First-principles data

quartz (SiO2) (#154), Cu incorporated on the Si sublattice, atoms exchanged with reservoirs of the pure elements by rev-vdW-DF2 with HSE06 band edges (remark: not checked against measurements) → formation energy ΔEf with the Fermi level at the center of the bandgap 9.05 eV, lowest-formation-energy charge state at midgap -1 e
C(CH2CH3)CH2CH2CHCH ring adsorbed on Ir(211) by optB88-vdW//rev-vdW-DF2 (remark: the same calculation in rev-vdW-DF2 missed its lab check) → E_f (vs. CH4(g), H2(g)) 3.67 eV
otherwise hydrogen-covered silicon (001)-(2×1) surface with SB steps in the rebonded configuration, reaction Ge2H6(g) → GeH3* + GeH3* (dissociative adsorption) at the two atoms of the upper terrace's last dimer (bare Si and bare Si), surface supercell of 4.73 nm² by r2SCAN+rVV10 (remark: other bonds change too; the product isn't quite the equation's) → zero-point correction to ΔE_rxn, from the separated reactants to the product -0.02 eV
cubic In2O3, Cu incorporated on the In sublattice, minimum-energy configuration at every charge state by HSEsol (remark: its two charges lie on unlike sites or axes; not checked against measurements) → E(−/0) - E_VBM 1.77 eV, rate of change with pressure of ET − EV for the (0/-1) level 34 meV/GPa, pressure dependence of the (0/-1) level depth below EC, d(EC − ET)/dP 1 meV/GPa
O vacancy in the vicinity of the a-InGa3Zn2O8/a-Al2O3 interface, site in the amorphous Al2O3 film, 0.7 Å off interface 1, CN = 3 (Al) by TASK (remark: one site in one model; a lower structure may be missing; the same calculation in HSE06 missed its lab check) → U_eff (q = +1) -0.98 eV
gaseous FeF3, name: iron trifluoride by CCSD(T)//ωB97X-D3(BJ) (remark: not checked against measurements; a large triples correction; spin-contaminated) → vertical ionisation energy (VIE) 13.65 eV
the gas-phase dissociative ionization e⁻ + GaHMe2 → GaHMe + CH3⁺ + 2 e⁻ by ωB97M-V//ωB97X-D3(BJ) (remark: not checked against measurements) → thermodynamic threshold (T = 0 K) 12.97 eV
perovskite CaZrO3, (111) film at +2% biaxial strain, space group P21/c by DFT (PBEsol) (remark: not checked against measurements) → energy cost of straining the stress-free cell 32.5 meV per formula unit, ½(σ11 + σ22) in the film plane (positive when tensile) 4.0 GPa
Ta(NH3)F3 adsorbed on N-terminated ε-TaN(10-11) by r2SCAN+rVV10//rev-vdW-DF2 (remark: the same calculation in rev-vdW-DF2 missed its lab check) → ΔEf [Ta(s), HF(g), NH3(g), H2(g) reference] -7.24 eV
gaseous Mg(NH2)(NEtMe)⁻, doublet, anion of: amido(ethylmethylamido)magnesium by ωB97X-D3(BJ) → shortest distance from the central magnesium atom to a ligand nitrogen atom 1.958 Å, center-to-ligand d_max(Mg–N) 1.984 Å, angle subtended at Mg by two N atoms 127 deg
monoclinic HfO2 (P21/c), In on Hf's site next to a vacancy of O, charge -2, spin 1/2, on the O site with 3 Hf at a mean 2.08 Å, about C1 symmetry, nucleus: Hf with 7 O at 2.04 to 2.26 Å, 3.57 Å from the atom with the most spin by PBEsol on HSE06 geometries (remark: hardly checked against measurements for such a metal; the orbital term is left out, and may be large; the isotropic part lacks core polarization) → A_iso(¹⁷⁷Hf) 9.31 MHz, b(¹⁷⁷Hf) in A∥ = a + 2b -0.32 MHz
amorphous indium gallium zinc oxide with an atomic ratio of In:Ga:Zn = 2:1:1, Zn atom (bonded to 4 O at 1.92 to 2.06 Å), pristine, quenched model 6 by HSE06 on r2SCAN geometries (remark: such values missed their lab check; a learned potential made the glass) → zinc-67 quadrupolar coupling C_Q 13.6 MHz